DFT results

interstitial Cu near the interface of HfO2/SiO2 on Si(001) (model 2), 2.4 Å into the amorphous SiO2 from interface 3, the second interface of SiO2 with HfO2, bonded to 2 O at charge +1 by r²SCAN (remark: one site in one model; shallow levels aren't counted) -> q for all E_F within the Si band gap 1 e
alpha-quartz GeO2, substitutional Ce on the Ge site by r²SCAN -> shortest Ce–O bond length, q = -1 2.19 Å, off-centre displacement of the Ce atom at charge -1 0.38 Å
W(110) (clean), band of the C-O stretch of CO bonded to Mo (the 2nd highest in wavenumber of 3 such; one mode per cell) at the reacting site after the step Mo(CO)6 → Mo(CO)5* + CO*, computational cell 1.1 nm² in area by GGA-PBEsol (remark: such values missed their lab check in r2SCAN+rVV10; the product may have lower forms) -> harmonic wavenumber 2024 cm⁻¹
O_i point defect near the interface of a-Al2O3 on a-In3GaZn2O8, 2.7 Å into the amorphous In3GaZn2O8 from interface 1, bonded to 1 In + 1 O + 1 Zn at charge +1, bonded to 2 Ga + 1 In at charge -2 by TASK (remark: one site in one model; the glass itself may hold the carrier; the defect moves or rebonds away from this site; not converged with the cell's size; its depth differs with its charge; the same calculation in HSE06 missed its lab check) -> E(+1/0) − E_V, with E_V of amorphous In3GaZn2O8 0.29 eV
C-type Y2O3, vacant Y site complexed with substitutional N on the O site, charge +1, C1 symmetry, atom: the defect's N, with 2 O and 2 Y as neighbours by r²SCAN (remark: the defect has a further local mode, which wasn't calculated) -> single-atom spring constant k_max along the stiffest direction with all other atoms clamped 35.7 eV/Å², middle eigenvalue of the on-site force-constant matrix with all other atoms held fixed 23.2 eV/Å², on-site IFC (softest axis, other atoms fixed) 2.18 eV/Å²
tetragonal SrTiO3 (I4/mcm), Os on Ti's site, charge -1, spin 1/2, about C4h symmetry, nucleus: O with 2 Ti at 1.93 to 1.99 Å and 2 Sr at 2.68 to 2.69 Å, 4.46 Å from the atom with the most spin, mean of 4 alike by r²SCAN on HSE06 geometries (remark: some of the distortion may be the host's own) -> ¹⁷O quadrupole coupling constant -0.85 MHz, ∫(ρ↑ − ρ↓) dV over the atom's Voronoi cell 0.004 electrons
wurtzite AlN (P63mc), Zr on Al's site next to interstitial N, charge +1, spin 1/2, about C1 symmetry, nucleus: Al with 4 N at 1.86 to 1.91 Å, 2.42 Å from the atom with the most spin by PBEsol on HSE06 geometries (remark: the isotropic part lacks core polarization) -> ²⁷Al isotropic hyperfine coupling constant 41.6 MHz, ²⁷Al anisotropic hyperfine constant b (A∥ = a + 2b) 5.59 MHz
diamond cubic Si (Fd-3m), Au on Si's site next to In on Si's site, in its lowest form at each charge by HSE -> P_min (q = -1, E_F at VBM), lowest principal value of the elastic dipole tensor P_ij (P > 0 for expansion) -0.5 eV, intermediate principal double-force moment of the defect (elastic dipole, positive = expansive), charge -1, Fermi level at the top of the valence band 9.0 eV, P_1 in the -1 charge state for E_F = E_v (elastic dipole principal values ordered P_1 ≥ P_2 ≥ P_3, positive for dilatation of the crystal) 17.5 eV
ZrB2 (P6/mmm), Os migration by the vacancy mechanism, on Zr's site, paired with a vacancy of Zr, rich limits set by the pure elements or spontaneous vacancies, ignoring other compounds by optB86b-vdW on r²SCAN geometries (remark: the same calculation in r2SCAN missed its lab check; may not be converged with the cell's size; diffusion in real samples may be far faster) -> activation energy for diffusion including vacancy formation in the zirconium-rich limit 9.79 eV, activation energy for diffusion including vacancy formation in the boron-rich limit 6.63 eV
orthorhombic HfO2 (Pca21, no. 29), H interstitial defect complexed with substitutional C on the O site, charge +1, at a 3-fold site of O, C1 symmetry, local vibrational mode: the 2nd highest of 4, a bend or wag of H across its bond to C by r²SCAN -> proportion of the vibrational mode's kinetic energy localised on the hydrogen of the defect 0.91, proportion of the vibrational mode's kinetic energy localised on the carbon of the defect 0.05, squared amplitude of the normalised mass-weighted eigenvector on one O atom at a distance of 1.57 Å from the defect C 0.04
trigonal Pt2Al3 (P-3m1, no. 164), unsupported (0001) film with a thickness of 1.04 nm, made, 10 atomic planes, both surfaces ending in Al 0.97 Å above the adjacent Pt plane as cut by RPBE on rescaled r²SCAN geometries (remark: not checked against measurements) -> excess energy with respect to bulk at 0 K 0.261 eV atom⁻¹, energy relative to bulk, normalised to the nominal surface area (T = 0 K) 1.33 J m-2
vapor-phase conversion of RhCl3 to Rh(CH3C(O)O)Cl2 by protonolysis with CH3C(O)OH (byproduct HCl) by transition-state theory with Eckart tunneling on ωB97M-V//ωB97X-D3(BJ) (remark: this method missed its lab check on rates; a ground state's spin is unsure; needs a change of spin, so may be far slower; overstated, as the saddle lies below the reactants) -> singlet-channel log₁₀[k_∞(100 °C)/(cm³ molecule⁻¹ s⁻¹)] -10.6, singlet-channel log₁₀[k_∞(200 °C)/(cm³ molecule⁻¹ s⁻¹)] -11.5, singlet-channel log₁₀[k_∞(300 °C)/(cm³ molecule⁻¹ s⁻¹)] -12.1, singlet-channel log₁₀[k_∞(400 °C)/(cm³ molecule⁻¹ s⁻¹)] -12.5